According to r2SCAN+rVV10, initially clean monoclinic ZrO₂(-111) with 0.8 O per nm² each replaced by 2 Br (surface area of 1.33 nm² per cell) (remark: from a provisional projection) has a mean Br-Zr ICOHP for added bromine bonded to 2 Zr of -2.40 eV and an ICOBI-derived mean bond order of Br–Zr bonds formed by added Br having 2 Zr in the first coordination shell of 0.43.